{"compound": "ZrRuCoAl", "space_group": "F-43m", "method": "PBEsol", "single-crystal elastic constant C44 [GPa]": 93.74, "isotropic Poisson ratio (VRH)": 0.286, "longitudinal wave speed cL in a polycrystal [km/s]": 6.349, "polycrystalline transverse sound velocity [km/s]": 3.477, "θD^el [K]": 475.6}